Relaxed structures from a DFT study of these cases:
- C on O's site with added H near the interface of amorphous HfO2 on amorphous InGa3Zn2O8
- C on O's site near the interface of amorphous HfO2 on amorphous InGa3Zn2O8

They can include metastable forms and reference structures, such as a clean host or a free molecule. Learned potentials proposed many of the starting structures, and made any amorphous part.

A periodic cell (CGa30Hf40In10O159Zn20, charge -1, net moment 1 μB), relaxed in HSE06:
260
Lattice="11 0 0 0 11 0 0 0 25.96" pbc="T T T"
O 6.344 8.397 0.002
Ga 0.903 4.856 0.174
O 0.673 1.335 0.364
Ga 1.844 9.349 0.561
O 4.327 10.991 0.648
O 4.543 5.764 0.724
O 0.603 8.017 0.789
O 10.307 5.837 0.924
O 3.491 8.473 0.906
Zn 4.791 1.892 1.002
In 9.769 2.454 1.095
O 7.735 9.979 1.308
Zn 7.317 0.865 1.714
O 1.859 5.503 1.662
O 7.202 5.861 1.718
Zn 7.104 7.977 1.798
In 9.797 9.83 1.843
O 1.031 10.355 1.923
Ga 1.409 1.286 2.136
O 6.257 2.607 2.136
Ga 4.527 9.782 2.096
O 3.162 2.021 2.168
Zn 5.76 4.567 2.155
Ga 0.529 6.758 2.254
O 9.058 7.79 2.336
O 0.595 3.021 2.373
O 9.364 0.878 2.468
O 8.904 3.727 2.538
In 3.487 6.776 2.453
Ga 8.901 5.61 2.561
Zn 2.64 3.838 2.686
O 5.242 8.084 2.866
O 5.778 0.051 2.981
O 1.722 7.857 3.124
O 4.234 4.918 3.353
O 3.331 10.177 3.439
O 10.602 5.781 3.528
Zn 4.045 1.002 3.713
Zn 7.605 2.833 3.659
Ga 1.504 9.659 3.724
Ga 0.167 4.057 3.879
O 10.293 9.659 3.967
O 1.165 0.75 4.061
O 8.189 6.064 4.308
In 10.077 0.792 4.526
O 1.899 4.287 4.522
In 9.06 7.967 4.494
Ga 6.751 10.669 4.478
Ga 5.471 7.885 4.727
O 7.113 8.903 4.655
O 3.476 6.917 4.848
O 7.999 1.021 4.912
O 10.241 2.954 5.01
O 6.553 3.635 5.003
Ga 3.445 5.08 5.135
O 3.652 1.983 5.251
Ga 7.228 5.198 5.586
O 1.611 9.302 5.566
O 5.893 6.438 5.73
O 5.849 0.262 5.952
In 1.884 1.262 6.016
Zn 5.045 2.943 6.122
Ga 2.78 8.044 6.107
O 4.582 8.708 6.309
O 9.778 7.893 6.411
O 10.799 0.329 6.561
Zn 0.021 9.326 6.697
Ga 7.408 1.176 6.783
Ga 10.398 3.421 6.789
O 4.012 4.551 6.803
O 10.571 5.182 7.142
Ga 4.737 10.394 7.093
O 1.016 2.658 7.289
O 7.972 5.155 7.287
O 3.017 0.005 7.351
O 9.04 2.335 7.506
O 6.254 2.397 7.514
Zn 5.678 7.212 7.454
Ga 9.106 6.631 7.584
O 2.088 7.425 7.684
O 8.277 10.754 7.676
O 7.444 7.697 8.079
Ga 9.827 0.689 8.17
Zn 0.941 5.896 8.174
O 0.453 9.738 8.632
O 5.741 10.4 8.601
Ga 4.167 4.653 8.72
In 7.665 3.6 8.817
Ga 7.428 9.421 8.771
O 4.538 6.695 8.919
Ga 2.204 10.327 8.866
Zn 1.748 2.618 8.991
O 10.265 6.875 9.127
Zn 5.399 1.634 9.196
O 3.717 2.875 9.153
O 5.92 4.618 9.448
Ga 2.843 7.405 9.446
O 2.377 5.454 9.542
O 3.447 9.193 9.593
O 7.239 1.799 9.77
O 1.942 0.753 9.938
O 9.895 0.949 9.995
Ga 10.736 8.643 9.964
O 8.938 9.186 9.982
O 9.217 4.05 10.206
In 6.191 6.544 10.306
O 6.379 8.819 10.426
Ga 9.656 5.825 10.589
O 1.359 7.814 10.622
Ga 4.873 9.941 10.627
O 4.786 0.762 10.811
O 1.179 3.113 10.751
Ga 8.245 1.02 10.987
Zn 0.475 0.387 11.075
In 3.209 1.995 11.254
Ga 1.851 4.806 11.312
C 8.051 6.508 11.371
Ga 7.941 8.684 11.523
O 0.073 5.356 11.659
O 3.479 4.001 11.796
O 10.996 9.543 11.798
In 10.234 3.128 11.927
O 4.92 6.614 12.002
O 7.936 10.56 12.105
O 4.562 9.489 12.393
O 8.193 2.047 12.543
Ga 1.078 8.059 12.51
O 10.809 1.224 12.683
Ga 4.707 4.96 12.668
Zn 7.799 5.026 12.666
O 2.57 0.98 12.944
O 2.083 6.338 12.877
Zn 9.798 10.535 13.024
Zn 5.639 8.092 13.147
O 6.237 4.071 13.167
O 1 3.625 13.335
O 7.583 8.13 13.264
O 10.586 7.385 13.457
Zn 3.342 10.295 13.541
O 9.396 4.405 13.633
Hf 0.258 5.473 13.83
Hf 7.246 0.974 14.027
O 2.052 8.669 14.059
Hf 1.245 1.833 14.207
O 4.26 5.158 14.521
Zn 8.983 7.548 14.491
O 8.76 10.764 14.648
Hf 3.156 6.91 14.676
O 5.431 1.905 14.822
O 4.941 7.878 14.954
Hf 5.694 3.905 15.178
O 0.479 0.063 15.28
O 10.542 2.443 15.277
O 1.667 5.674 15.329
O 6.13 10.504 15.261
O 8.027 2.162 15.42
O 3.18 10.611 15.468
O 2.478 2.539 15.615
O 10.16 5.78 15.643
O 7.279 5.01 15.67
Hf 9.184 3.971 15.777
Hf 9.696 0.836 16.063
O 8.06 7.901 16.116
Hf 1.519 9.522 16.132
Hf 4.724 0.593 16.279
Hf 6.206 8.739 16.372
O 2.666 7.679 16.574
O 10.985 8.079 16.708
Hf 0.728 6.185 17.04
O 0.14 3.974 17.126
O 5.395 3.957 17.169
Hf 1.987 3.067 17.398
O 10.046 10.358 17.496
O 5.535 7.175 17.587
O 4.836 9.76 17.581
O 6.099 1.153 17.695
O 8.545 4.27 17.689
Hf 6.893 5.553 17.811
Hf 9.149 8.471 17.779
O 3.608 1.801 17.921
O 9.529 1.83 17.884
O 2.191 10.025 17.901
O 2.317 4.976 18.014
O 7.434 9.591 17.977
Hf 3.684 8.097 18.379
O 1.091 1.63 18.538
O 8.274 6.803 18.687
Hf 5.374 2.773 18.856
Hf 10.113 3.617 18.89
O 10.818 5.751 18.897
O 1.716 7.557 19.041
Hf 10.248 0.432 19.192
Hf 2.779 0.416 19.338
Hf 6.61 10.981 19.316
O 6.217 4.683 19.494
O 10.167 8.399 19.573
O 3.897 6.464 19.681
O 7.041 2.066 19.859
Hf 1.842 5.664 19.922
O 4.749 0.914 20.018
O 3.481 9.429 20.037
O 8.529 10.796 20.128
O 0.889 3.847 20.209
O 0.89 10.727 20.195
O 8.943 4.495 20.274
O 10.002 2.061 20.444
O 4.255 3.429 20.444
Hf 9.504 6.474 20.434
Hf 0.957 8.744 20.558
O 6.273 9.778 20.984
O 2.447 1.575 21.103
Hf 4.78 5.33 21.181
Hf 7.633 3.321 21.308
O 0.445 6.755 21.293
O 8.137 7.687 21.336
Hf 0.659 2.305 21.517
O 2.711 5.587 21.749
Hf 8.229 9.627 21.831
Hf 4.468 9.049 21.855
Hf 4.267 2.005 22.019
O 6.657 4.929 22.027
O 5.364 7.192 22.012
O 10.37 9.458 21.969
O 2.364 8.424 22.099
O 6.267 2.162 22.518
O 9.16 5.694 22.46
O 4.284 10.959 22.526
O 8.723 2.835 22.938
O 4.274 3.972 22.91
Hf 7.293 6.692 22.956
O 0.509 3.484 23.106
Hf 1.699 6.768 23.08
O 0.507 0.941 23.219
O 7.289 8.719 23.499
O 8.774 10.752 23.512
Hf 10.765 10.159 23.781
Hf 9.691 4.386 23.875
O 3.206 1.702 24.016
O 0.404 8.202 23.97
O 4.329 8.921 24.011
Hf 7.135 2.216 24.417
O 3.162 6.371 24.401
O 0.361 5.788 24.492
O 5.845 5.976 24.476
Hf 3.969 10.851 24.557
O 6.125 0.311 24.679
Hf 1.311 2.195 24.664
O 8.536 6.559 24.723
Hf 4.191 4.5 24.792
O 1.955 10.279 24.953
O 8.074 3.932 25.07
Hf 7.562 9.974 25.151
O 5.454 3.009 25.404
Hf 10.247 7.354 25.39
Hf 4.689 7.464 25.374
O 10.716 3.495 25.52
O 2.371 3.834 25.455
O 9.673 9.41 25.526
Zn 7.255 5.491 25.82
O 8.252 1.291 25.877

A periodic cell (CGa30Hf40In10O159Zn20, charge -1, net moment 1 μB), relaxed in HSE06:
260
Lattice="11 0 0 0 11 0 0 0 25.96" pbc="T T T"
O 6.251 8.406 0.018
Ga 0.861 4.852 0.161
O 0.647 1.352 0.402
Ga 1.794 9.373 0.565
O 4.5 5.756 0.735
O 4.277 10.995 0.66
O 0.464 8.116 0.842
O 10.271 5.851 0.921
O 3.426 8.466 0.91
Zn 4.768 1.892 1.003
In 9.761 2.452 1.117
O 7.719 9.972 1.283
O 1.819 5.522 1.644
Zn 7.304 0.861 1.685
O 7.174 5.859 1.703
Zn 7.066 7.978 1.788
In 9.784 9.806 1.826
O 1.043 10.382 1.954
O 6.223 2.627 2.142
Zn 5.703 4.583 2.092
Ga 4.489 9.782 2.093
Ga 1.407 1.298 2.155
O 3.154 2.037 2.193
Ga 0.5 6.777 2.246
O 0.59 3.037 2.399
O 9.002 7.784 2.352
O 9.351 0.861 2.468
Ga 8.877 5.626 2.547
In 3.459 6.774 2.463
O 8.896 3.739 2.551
Zn 2.615 3.856 2.701
O 5.209 8.087 2.867
O 5.769 0.057 2.954
O 1.71 7.856 3.124
O 4.219 4.922 3.369
O 10.583 5.801 3.53
O 3.335 10.177 3.475
Zn 7.553 2.875 3.634
Zn 4.046 1.014 3.722
Ga 1.5 9.657 3.733
Ga 0.152 4.081 3.892
O 10.287 9.65 3.962
O 1.163 0.76 4.083
O 8.174 6.061 4.306
Ga 6.742 10.663 4.441
In 10.078 0.794 4.511
In 9.044 7.967 4.5
O 1.886 4.307 4.552
Ga 5.44 7.891 4.726
O 7.091 8.902 4.659
O 8.007 0.993 4.911
O 3.463 6.915 4.873
O 10.245 2.967 5.032
O 6.588 3.601 5.082
Ga 3.449 5.075 5.165
O 3.663 1.986 5.276
Ga 7.211 5.215 5.58
O 1.596 9.289 5.577
O 5.885 6.456 5.737
O 5.831 0.275 5.912
In 1.888 1.261 6.024
Ga 2.765 8.038 6.133
Zn 5.052 2.931 6.17
O 4.571 8.711 6.326
O 9.769 7.892 6.422
O 10.797 0.336 6.559
Ga 7.405 1.125 6.739
Zn 0.011 9.329 6.707
Ga 10.441 3.428 6.802
O 4.056 4.548 6.834
Ga 4.721 10.41 7.072
O 1.041 2.654 7.309
O 7.928 5.222 7.301
O 10.539 5.169 7.261
O 2.995 10.995 7.361
Zn 5.686 7.247 7.458
O 6.312 2.355 7.556
O 9.082 2.364 7.561
Ga 9.084 6.68 7.636
O 2.087 7.426 7.717
O 8.287 10.807 7.728
O 7.443 7.765 8.106
Ga 9.874 0.683 8.185
Zn 0.906 5.938 8.265
O 5.767 10.499 8.542
In 7.688 3.618 8.694
O 0.409 9.773 8.659
Ga 4.205 4.654 8.778
Ga 7.421 9.475 8.846
O 4.581 6.655 8.93
Ga 2.186 10.312 8.883
Zn 1.767 2.629 9.012
O 3.749 2.857 9.134
Zn 5.467 1.541 9.181
O 10.219 6.904 9.184
Ga 2.868 7.388 9.47
O 5.974 4.572 9.576
O 2.378 5.463 9.588
O 3.462 9.182 9.569
O 1.945 0.746 9.961
O 9.927 1.041 10.016
Ga 10.659 8.675 10.008
O 7.189 2.026 10.08
O 8.931 9.46 10.057
In 6.309 6.596 10.29
O 8.939 4.078 10.443
O 6.381 8.938 10.438
O 1.332 7.831 10.608
Ga 9.578 5.835 10.716
Ga 4.83 9.916 10.691
O 4.821 0.732 10.796
O 1.174 3.107 10.774
Ga 8.327 0.913 10.995
Zn 0.472 0.407 11.116
In 3.28 1.992 11.2
C 8.175 6.938 11.236
Ga 1.862 4.796 11.377
Zn 7.261 3.465 11.557
O 3.535 4.006 11.704
O 0.03 5.275 11.692
Ga 7.91 8.823 11.698
O 4.95 6.684 11.902
O 0.057 9.577 11.855
In 10.293 3.119 12.012
O 7.738 10.681 12.224
O 4.477 9.38 12.391
O 8.352 2.078 12.505
Ga 1.114 8.018 12.492
Ga 4.714 5.043 12.55
O 10.986 1.267 12.808
O 2.101 6.31 12.846
O 2.807 0.938 12.926
O 6.238 4.129 12.975
Zn 5.638 8.058 13.181
O 1.287 3.683 13.369
O 10.605 7.384 13.463
O 7.491 8.357 13.488
Zn 10.367 10.405 13.461
Zn 3.414 10.213 13.636
O 9.716 4.17 13.811
Hf 0.265 5.489 13.872
Hf 7.427 0.785 14.082
Hf 1.554 1.907 14.109
O 2.089 8.604 14.072
O 4.304 5.214 14.403
Zn 8.884 7.481 14.471
O 5.735 2.009 14.708
Hf 3.17 6.9 14.702
O 8.927 10.664 14.747
Hf 5.758 3.997 15.043
O 4.892 7.926 14.986
O 0.529 10.775 15.062
O 8.477 2.111 15.343
O 6.119 10.61 15.282
O 1.674 5.641 15.376
O 3.027 2.403 15.51
O 3.291 10.565 15.539
O 7.348 5.03 15.603
O 10.104 5.902 15.633
O 0.395 2.173 15.772
Hf 9.156 4.064 15.808
Hf 9.943 0.825 16.114
Hf 4.611 0.958 16.108
O 7.976 7.829 16.174
Hf 1.57 9.433 16.152
Hf 6.189 8.825 16.39
O 2.696 7.649 16.605
O 0.001 8.081 16.724
O 5.431 3.931 17.037
O 10.971 4.082 17.083
Hf 0.684 6.171 17.072
Hf 1.834 2.959 17.153
O 5.502 7.162 17.549
O 10.126 10.356 17.505
O 5.954 1.189 17.612
O 8.46 4.255 17.729
Hf 9.144 8.463 17.742
Hf 6.864 5.597 17.802
O 9.529 1.806 17.896
O 3.507 1.856 17.895
O 4.962 9.68 17.905
O 7.503 9.672 17.878
O 2.173 10.052 17.901
O 2.186 4.8 18.017
Hf 3.698 8.06 18.42
O 1.063 1.735 18.557
O 8.249 6.821 18.701
Hf 5.287 2.814 18.799
Hf 10.063 3.622 18.911
O 10.767 5.742 18.923
O 1.673 7.494 19.003
Hf 6.409 10.902 19.19
Hf 10.085 0.39 19.253
Hf 2.686 0.47 19.31
O 6.104 4.731 19.431
O 10.143 8.411 19.552
O 3.847 6.42 19.655
O 6.92 2.076 19.802
Hf 1.787 5.601 19.912
O 4.637 0.91 19.982
O 3.286 9.393 20.09
O 8.363 10.779 20.1
O 0.792 10.759 20.179
O 0.746 3.871 20.324
O 8.882 4.503 20.298
O 4.206 3.423 20.437
O 9.894 2.047 20.456
Hf 9.466 6.489 20.45
Hf 0.976 8.746 20.505
O 6.143 9.73 20.912
O 2.38 1.574 21.129
Hf 4.737 5.314 21.172
Hf 7.578 3.266 21.275
O 0.411 6.776 21.277
O 8.063 7.677 21.331
Hf 0.58 2.26 21.522
O 2.663 5.587 21.74
Hf 8.095 9.623 21.794
Hf 4.383 9.041 21.864
O 10.261 9.464 21.928
Hf 4.218 1.994 21.997
O 6.628 4.912 21.987
O 5.284 7.173 22.005
O 2.288 8.431 22.139
O 6.223 2.146 22.514
O 9.124 5.725 22.513
O 4.255 10.956 22.532
O 8.693 2.793 22.907
O 4.234 3.959 22.901
Hf 7.221 6.685 22.954
O 0.49 3.444 23.12
Hf 1.634 6.763 23.066
O 0.428 0.923 23.239
O 7.126 8.731 23.451
O 8.66 10.739 23.48
Hf 10.654 10.141 23.73
Hf 9.681 4.33 23.823
O 3.17 1.7 24.017
O 0.347 8.207 23.97
O 4.253 8.918 24.019
Hf 7.1 2.226 24.412
O 3.093 6.353 24.407
O 0.296 5.785 24.487
O 5.776 5.972 24.469
Hf 3.93 10.854 24.564
O 6.091 0.321 24.713
Hf 1.278 2.161 24.674
Hf 4.139 4.486 24.775
O 8.415 6.731 24.757
O 8.019 3.994 24.977
O 1.927 10.311 24.97
Hf 7.49 9.926 25.123
O 5.419 3.016 25.408
Hf 10.186 7.358 25.38
Hf 4.611 7.455 25.369
O 10.668 3.493 25.519
O 2.324 3.82 25.456
O 9.599 9.424 25.481
Zn 7.225 5.527 25.797
O 8.227 1.371 25.895

A periodic cell (CGa30Hf40In10O159Zn20, charge -2), relaxed in HSE06:
260
Lattice="11 0 0 0 11 0 0 0 25.96" pbc="T T T"
O 6.27 8.457 0.022
Ga 0.921 4.873 0.124
O 0.711 1.363 0.382
Ga 1.824 9.396 0.549
O 4.31 0.006 0.645
O 4.535 5.785 0.747
O 0.486 8.14 0.83
O 10.323 5.866 0.873
O 3.447 8.486 0.905
Zn 4.811 1.896 1.003
In 9.816 2.477 1.109
O 7.777 9.984 1.268
O 1.85 5.53 1.626
Zn 7.359 0.871 1.679
O 7.198 5.867 1.704
Zn 7.096 7.994 1.776
In 9.827 9.809 1.817
O 1.069 10.393 1.943
O 6.266 2.628 2.126
Zn 5.731 4.587 2.099
Ga 4.52 9.79 2.084
Ga 1.435 1.301 2.154
O 3.182 2.04 2.183
Ga 0.515 6.776 2.221
O 0.61 3.035 2.389
O 9.02 7.774 2.361
O 9.392 0.876 2.454
O 8.92 3.752 2.541
In 3.479 6.781 2.467
Ga 8.878 5.638 2.58
Zn 2.632 3.858 2.683
O 5.796 0.056 2.936
O 5.232 8.091 2.865
O 1.717 7.862 3.104
O 4.231 4.916 3.357
O 10.598 5.798 3.503
O 3.353 10.183 3.458
Zn 7.591 2.863 3.638
Zn 4.061 1.012 3.726
Ga 1.52 9.662 3.726
Ga 0.154 4.076 3.884
O 10.294 9.655 3.95
O 1.171 0.757 4.078
O 8.19 6.055 4.339
Ga 6.754 10.672 4.44
In 10.078 0.79 4.515
O 1.888 4.308 4.52
In 9.051 7.974 4.506
Ga 5.464 7.886 4.729
O 7.103 8.908 4.655
O 3.457 6.908 4.846
O 7.997 1.023 4.885
O 10.239 2.96 5.012
O 6.568 3.615 5.034
Ga 3.444 5.073 5.145
O 3.64 2.006 5.253
Ga 7.219 5.191 5.614
O 1.601 9.279 5.562
O 5.874 6.429 5.726
O 5.815 0.286 5.884
In 1.873 1.282 6.025
Zn 5.036 2.949 6.138
Ga 2.762 8.021 6.119
O 4.566 8.699 6.299
O 9.774 7.89 6.418
O 10.787 0.335 6.562
Ga 7.386 1.183 6.742
Zn 0.013 9.332 6.696
Ga 10.384 3.429 6.795
O 4.012 4.551 6.82
Ga 4.716 10.404 7.033
O 10.558 5.19 7.143
O 3 0.004 7.338
O 1.007 2.674 7.295
O 7.949 5.145 7.319
O 9.028 2.344 7.513
O 6.244 2.379 7.525
Zn 5.648 7.182 7.467
Ga 9.084 6.629 7.593
O 8.259 10.757 7.604
O 2.094 7.39 7.697
O 7.421 7.706 8.03
Ga 9.79 0.686 8.164
Zn 0.906 5.887 8.224
O 5.726 10.432 8.526
O 0.477 9.711 8.615
Ga 7.394 9.437 8.709
Ga 4.162 4.631 8.754
In 7.641 3.545 8.854
Ga 2.214 10.313 8.867
Zn 1.737 2.606 8.999
O 4.548 6.659 8.954
Zn 5.404 1.544 9.181
O 3.71 2.844 9.158
O 10.216 6.851 9.152
O 5.911 4.575 9.49
Ga 2.845 7.379 9.465
O 2.359 5.434 9.563
O 3.452 9.172 9.592
O 7.253 1.689 9.764
O 1.932 0.735 9.942
Ga 10.725 8.625 9.932
O 8.94 9.224 9.865
O 9.881 0.924 9.992
O 9.118 4.064 10.27
In 6.259 6.5 10.33
O 6.38 8.855 10.372
Ga 9.523 5.855 10.647
O 1.343 7.805 10.617
O 1.138 3.097 10.743
Ga 4.854 9.901 10.664
O 4.773 0.723 10.812
Ga 8.232 0.891 11.003
Zn 0.458 0.369 11.075
In 3.208 1.975 11.252
Ga 1.798 4.781 11.331
Ga 7.993 8.653 11.423
C 8.051 6.709 11.543
O 0.005 5.347 11.651
O 3.455 3.987 11.8
O 10.96 9.517 11.786
In 10.165 3.116 11.917
O 4.919 6.617 11.989
O 7.989 10.386 12.137
O 4.56 9.454 12.42
Ga 1.009 8.035 12.512
O 8.123 1.901 12.553
O 10.774 1.216 12.673
Ga 4.692 4.959 12.652
O 2.563 0.939 12.935
Zn 7.773 5.257 12.869
O 2.027 6.321 12.859
Zn 9.821 10.491 13.089
O 6.25 4.13 13.165
Zn 5.634 8.048 13.178
O 0.987 3.612 13.302
O 10.534 7.371 13.514
O 9.369 4.351 13.634
Zn 3.324 10.242 13.579
Hf 0.217 5.446 13.816
Hf 7.228 0.946 14.107
O 1.978 8.659 14.063
Hf 1.239 1.825 14.178
O 7.246 8.164 14.225
O 4.239 5.172 14.504
Zn 8.945 7.367 14.649
Hf 3.085 6.897 14.669
O 8.759 10.72 14.697
O 5.431 1.92 14.849
O 4.734 7.955 14.978
O 0.481 0.037 15.221
Hf 5.667 3.913 15.174
O 6.098 10.514 15.244
O 10.56 2.417 15.284
O 1.63 5.621 15.322
O 8.056 2.115 15.466
O 3.161 10.573 15.503
O 2.469 2.531 15.585
O 7.317 4.944 15.614
O 10.145 5.732 15.63
Hf 9.184 3.919 15.798
Hf 9.726 0.8 16.075
Hf 6.373 8.615 16.089
Hf 1.462 9.503 16.151
Hf 4.721 0.546 16.306
O 8.064 7.412 16.474
O 2.585 7.64 16.588
O 10.929 8.03 16.707
Hf 0.728 6.159 17.039
O 0.148 3.963 17.14
O 5.429 4.056 17.161
Hf 2.006 3.057 17.375
O 5.542 7.245 17.498
O 10.184 10.323 17.48
O 6.155 1.237 17.629
O 8.577 4.318 17.714
Hf 6.982 5.684 17.747
O 7.517 9.626 17.72
O 4.92 9.89 17.729
O 3.647 1.828 17.89
O 9.554 1.818 17.884
Hf 9.167 8.431 17.854
O 2.225 9.98 17.897
O 2.33 4.966 18.006
Hf 3.729 8.136 18.32
O 1.139 1.61 18.509
Hf 5.439 2.825 18.814
Hf 10.134 3.62 18.909
O 10.83 5.751 18.915
O 8.257 6.829 18.907
O 1.748 7.555 19.045
Hf 6.548 10.9 19.124
Hf 10.26 0.406 19.185
Hf 2.829 0.41 19.301
O 6.272 4.74 19.477
O 3.949 6.502 19.629
O 10.219 8.388 19.602
O 7.064 2.092 19.835
Hf 1.879 5.67 19.905
O 4.784 0.919 19.97
O 8.501 10.723 19.99
O 3.455 9.428 20.051
O 0.928 3.835 20.2
O 0.923 10.746 20.19
O 10.048 2.028 20.429
O 4.314 3.442 20.419
O 9.033 4.483 20.371
Hf 9.536 6.481 20.508
Hf 1.029 8.761 20.539
O 6.259 9.739 20.857
O 2.509 1.554 21.079
Hf 4.843 5.361 21.11
Hf 7.615 3.338 21.28
O 0.494 6.758 21.305
O 8.197 7.723 21.42
Hf 0.718 2.264 21.479
O 2.771 5.62 21.718
Hf 4.501 9.061 21.838
Hf 8.187 9.671 21.774
O 10.36 9.501 21.932
Hf 4.32 2.009 21.981
O 6.69 4.972 22.028
O 5.373 7.2 22
O 2.39 8.447 22.109
O 6.3 2.174 22.524
O 4.375 10.968 22.525
O 9.176 5.758 22.586
O 8.756 2.8 22.887
O 4.303 3.965 22.886
Hf 7.272 6.745 22.99
O 0.59 3.458 23.068
Hf 1.727 6.786 23.056
O 0.518 0.947 23.207
O 7.12 8.817 23.415
O 8.741 10.762 23.469
Hf 10.746 10.171 23.736
Hf 9.776 4.295 23.785
O 3.244 1.701 23.994
O 0.439 8.229 23.957
O 4.292 8.922 24.012
Hf 7.163 2.26 24.42
O 3.157 6.357 24.407
O 0.362 5.799 24.453
O 5.831 5.998 24.491
Hf 4.002 10.857 24.551
O 6.16 0.351 24.727
Hf 1.359 2.167 24.661
Hf 4.21 4.503 24.75
O 8.409 6.89 24.805
O 8.104 4.037 24.958
O 1.968 10.336 24.95
Hf 7.555 9.941 25.102
Hf 10.247 7.373 25.346
O 5.485 3.042 25.408
O 2.391 3.833 25.432
Hf 4.65 7.472 25.388
O 10.743 3.494 25.491
O 9.673 9.458 25.465
Zn 7.311 5.555 25.797
O 8.296 1.406 25.889
